compound & symmetry & case & functional & remark & result \\
\hline
Al$_3$Co$_4$Ta(100) & No. 139 & 4.1 Å film & PBEsol+DMFT & - & computed bandgap energy 0.00 eV \\
ordered Pt$_3$Ge$_{1.5}$Si$_{0.5}$ & No. 38 & - & PET-OMat-S (machine-learned potential) & - & ΔH$_f$ -0.50 eV per atom \\
Cd$_6$STe$_5$ & No. 21 & neutral sulfur on the tellurium site (S$_\text{Te}$) (site 1 of 3), 24-atom cell, from the pure elements & mBEEF & doubtful: it includes the strain energy of another functional's geometry & E$_{form}$ -0.20 eV \\
AgPSe(100) & No. 62 & 18.4 Å film & PET-MAD-S 1.6 (machine-learned potential) & - & γ$_{surf}$ 0.15 J m-2 \\
ZnPtRhSc(110) & No. 216 & 8.8 Å film & GGA-PBEsol & - & electron work function 4.29 eV \\
CuNiBa$_6$ & No. 163 & - & HSE12 & - & electronic density of states near the Fermi level (within about 0.4 eV) 0.717 states/eV per atom \\
Ca2FeN2 & C2/m & C substituting for N (next to 2 Fe), 1 in 12 & GGA-PBEsol & not the ground state & electronic density of states near the Fermi level (within about 0.4 eV) 0.364 states/eV per atom; degree of spin polarisation around E$_F$ 1.58 %; net μ$_{spin}$ per cell 10.82 Bohr magnetons; maximum spin magnetic moment on a single atom 1.445 Bohr magnetons \\
InAl3P4 & P-4m2 & neutral In vacancy, 64-atom cell, from the pure elements & HSE & doubtful: it includes the strain energy of another functional's geometry & E$_{form}$ 4.85 eV \\
MgZrPd2 & P4/mmm & neutral Pd-on-Mg antisite, 32-atom cell & r²SCAN & - & average outward movement of the atoms coordinating the defect site 0.063 Å; max. displacement of host atoms 0.245 Å \\
VCr$_3$MgS$_8$ & No. 160 & lead replacing chromium (Pb$_\text{Cr}$), 1 in 6 & HSE & doubtful: it includes the strain energy of another functional's geometry & ΔE$_{sub}$ 2.38 eV \\
Ga$_2$CuPtY & No. 129 & gold replacing platinum (Au$_\text{Pt}$), 1 in 6 & vdW-DF2 & doubtful: it includes the strain energy of another functional's geometry & ΔE$_{sub}$ 1.06 eV \\
ScGeSb$_3$Te$_7$ & No. 156 & bromine replacing tellurium (Br$_\text{Te}$) (site 6 of 7), 1 in 28 & r²SCAN+rVV10 & - & a-axis lattice constant 4.243 Å; unit cell dimension c 24.01 Å; average nearest-neighbor distance at the 6-coordinate dopant site 3.196 Å; ΔV$_{atom}$/V$_{atom}$ -0.001 % \\
SnPb$_4$SSe$_4$(11$\bar{2}$0) & No. 160 & 4.3 Å film & revTPSS & doubtful: it includes the strain energy of another functional's geometry & γ$_{surf}$ 0.22 J m-2 \\
Bi$_2$Cu$_2$LaS$_2$O$_4$ & No. 12 & - & r²SCAN+D3(BJ) & - & electronic density of states near the Fermi level (within about 0.4 eV) 0.358 states/eV per atom \\
ScPd7Ge2 & I4/mmm & (100) surface, 8.0 Å film & HSE & - & computed bandgap energy 0.00 eV \\
Sn$_5$AgSr$_2$ & No. 107 & gallium replacing tin (Ga$_\text{Sn}$) (8-fold site), 1 in 20 & r²SCAN & - & ΔE$_{sub}$ 0.07 eV \\
Sn$_6$Ru$_4$Ce(100) & No. 121 & 10.3 Å film & r²SCAN & - & electron work function 4.26 eV \\
Pd$_2$NpGe$_2$(100) & No. 139 & 8.2 Å film & LDA & - & degree of spin polarisation around E$_F$ 74.30 % \\
VCsAs$_2$S$_7$ & No. 5 & - & HSE & - & average distance between As and its 4 nearest neighbours 2.168 Å \\
chalcopyrite-type CuPN$_2$ & - & germanium replacing nitrogen (Ge$_\text{N}$), 1 in 16 & PET-MAD-S 1.6 (machine-learned potential) & - & ΔE$_{sub}$ 4.11 eV \\
Al$_5$Co$_4$Mn(110) & No. 123 & 6.0 Å film & GGA-PBEsol & - & average nearest-neighbor distance 2.412 Å; slab thickness between the outermost nuclei 4.201 Å; minimum nearest-neighbour distance 2.353 Å \\
Sc$_3$SiS$_2$ & No. 71 & neutral hydrogen interstitial (H$_\text{i}$), 30-atom cell, from the pure elements & r²SCAN & - & E$_{form}$ 0.49 eV \\
GaTi$_3$ & - & slab cut parallel to the (111) plane, about 9 Å thick & HSE & - & computed bandgap energy 0.00 eV \\
Cs2SrMnBr6 & P-3m1 & (10-10) surface, 13.3 Å film & r²SCAN+rVV10 & - & maximum spin magnetic moment on a single atom 4.604 Bohr magnetons \\